crystal	symmetry	case	theory	remark	result
Ge(111) surface with each topmost Ge atom bonded to one Cl atom	-	etch step F(g) → F (on the site's own Ge), with none of the surface's bonds parted (the first reaction of F• near the Ge-Ge back bond of (*Ge)3GeCl), 1.25 nm² surface cell	HSE06-D3(BJ)//r2SCAN+rVV10	a state is metallic, and so sensitive to the k-mesh; its electronic state is in doubt; its k-points omit Γ, so the gap may be too wide; the etchant has already bound at the start; the saddle may be that of another motion	computed E_gap (thin slab, incl. surface states, TS) 0.00 eV
Nb(CH3)* → Nb* + CH3* on the Si-terminated NbSi2(10-12) surface with 9.8 Si nm⁻² preadsorbed	-	surface cell area 1.53 nm²	RPBE//rev-vdW-DF2	the surface itself rearranges; the clean surface's value is doubtful	ΔE_TS relative to the clean surface (gas-phase reference for both) -0.62 eV
the reaction CCHCHCHC* → CHCHC* + CHC* on Al/Cu-terminated θ-CuAl2(101)	-	-	r2SCAN+rVV10//rev-vdW-DF2	the same calculation in rev-vdW-DF2 missed its lab check; the barrier may be too low, as DFT didn't follow the whole path	forward barrier E_a,fwd, referenced to the adsorbed reactant 1.31 eV
amorphous In-Ga oxide (In:Ga = 3:1)	-	In atom (bonded to 6 O; 3.06 Å from the defect) at interstitial H (charge +1; as a hydroxyl; nearest metals Ga at 2.4 Å, In at 2.6 Å, In at 2.7 Å, In at 2.8 Å and In at 3.1 Å)	r2SCAN meta-GGA	such values missed their lab check, which had only other elements; a learned potential made the glass	indium-115 quadrupolar coupling C_Q 132 MHz; EFG asymmetry parameter η 0.35
Ce-alloyed polar Pca2₁ ZrO2 with Ce on 12.5% of cation sites	-	0% biaxially strained (001) film, disorder represented by a single Zr28Ce4O64 SQS, concerted polarization flip along the tetragonal pathway	r2SCAN+rVV10	-	volume per cation site (TS) 34.88 Å^3; computed bandgap energy (at the transition state) 2.49 eV
clean (0001) surface of AlN with aluminum adatoms in a 2×2 pattern	-	reaction PH3(g) → PH2* + H* (dissociative adsorption; PH2 goes to the Al rest atom and H to the Al adatom) at an adatom and the nearest rest atom (bare Al and bare Al), 1.00 nm² supercell	rev-vdW-DF2//r2SCAN+rVV10	r2SCAN+rVV10 missed its lab check on barriers; a lower path may exist; one fragment hasn't reached its own site	barrier height ΔE‡ referenced to the adsorbed reactant state 0.61 eV; TS energy relative to isolated reactants -0.68 eV
Si0.5Ge0.5(100)-(2×1), with one H on each dimer atom	-	Si atom (in C4H12NSi; bonded to 2 H and N, and to Si of the surface) of the adsorbed product of the step Si-H* + SiH2(NEt2)2 → Si-SiH2(NEt2)* + HNEt2, coverage 0.82 per nm²	r2SCAN ΔSCF on r2SCAN+rVV10 geometries	its lab check passed, but had no case like this; one random arrangement of the alloy; the product may have lower forms	Si 2p3/2 core-level binding energy (CLBE, from the surface's pre-adsorption vacuum level, aligned to one measured peak) 104.88 eV; Si 2p3/2 CLS relative to the substrate component 0.93 eV; initial-state Si 2p3/2 chemical shift referenced to the substrate signal -0.24 eV; Si 2p3/2 final-state shift vs. the substrate line 1.17 eV
ordered AlSb0.5As0.5	P-4m2	potassium interstitial, chemically ordered alloy	r2SCAN+rVV10	-	Q_Bader(K), q = +1 0.59 e